Calculated properties

Within WC, In substituting for Rh (site 1 of 2) in NbRh [Pmma] (1 in 12) is found to have a DOS near EF (about ±0.4 eV) of 0.861 states/eV per atom. Ga5N3As2 [C2, no. 5] was studied in HSE, where its a equals 10.95 Å, its lattice constant b equals 4.961 Å, its unit-cell edge length c equals 7.780 Å, its crystal density equals 5.936 g/cc, its mean nearest-neighbour distance equals 2.066 Å and its lattice angle β of the conventional cell equals 134.3 °. Within LDA, cadmium at the palladium position (Cd_Pd) (next to 4 Ag and 8 Pd) in Pd3Ag [Cmmm, no. 65] (1 in 27) is found to have a DOS near EF (about ±0.4 eV) of 1.051 states/eV per atom. Within HSE, ordered Mg0.2Cd0.8Se [I-4, no. 82] is found to have an a of 9.652 Å, a unit-cell edge length c of 6.105 Å, a crystal density of 5.074 g/cc, a mean nearest-neighbour distance of 2.619 Å and a separation of the closest pair of atoms of 2.581 Å. The (10-10) surface of Sc2Rh4ZnSn [R-3m] (6.4 Å film) was studied in HSE, where its calculated band gap Eg equals 0.00 eV. Within HSE, the (100) surface of Y3Pt2Ni [P21/m] (10.9 Å film) is found to have a DOS near EF (about ±0.2 eV) of 0.547 states/eV per atom. Within GGA-PBEsol, MnPd12Au3 [P4/mmm, no. 123] (remark: doubtful) is found to have a spin polarization P close to the Fermi level of 3.90 %. The (010) facet of K2AgAuS2 [C2/m, no. 12] (6.3 Å film) was studied in r²SCAN, where its IP equals 4.91 eV. Pd3CuSe6 [R3] was studied in LDA, where its DOS near EF (about ±0.4 eV) equals 0.449 states/eV per atom. MnFe2ZnN [P4/mmm, no. 123] was studied in GGA-PBEsol, where its DOS near EF (about ±0.4 eV) equals 0.878 states/eV per atom, its spin polarization P close to the Fermi level equals -13.97 % and its largest atomic spin magnetic moment equals 1.328 μB. Within HSE, the (100) facet of ordered Hf0.5Ti0.5S2 [P21, no. 4] (11.6 Å film) is found to have an IP of 6.64 eV. A neutral native platinum interstitial (Pt_i) in SnPt4Se10 [P-3m1, no. 164] (45-atom cell) was studied in HSE06+D3(BJ) (remark: doubtful: the cells may differ in a second way, such as a distortion that only some of them made, so their differences needn't come from the stated change), where its DOS near EF (about ±0.4 eV) equals 0.120 states/eV per atom. Within r²SCAN, Sn3CdS4 [Pm-3m] is found to have a DOS near EF (about ±0.4 eV) of 0.129 states/eV per atom. Titanium at the chromium position (Ti_Cr) in CrRhPtPd [P4mm, no. 99] (1 in 8) was studied in HSE, where its DOS near EF (about ±0.4 eV) equals 0.506 states/eV per atom, its spin polarization P close to the Fermi level equals 0.93 %, its net μ_spin per cell equals 2.272 μB and its largest atomic spin magnetic moment equals 3.055 μB. Within HSE, the (11-20) facet of KICl2 (potassium dichloroiodate(I)) [P63/mmc, no. 194] (5.0 Å film) is found to have an IP of 6.97 eV. The (110) surface of TlPS3 [Immm] (10.2 Å film) was studied in HISS, where its IP equals 6.67 eV.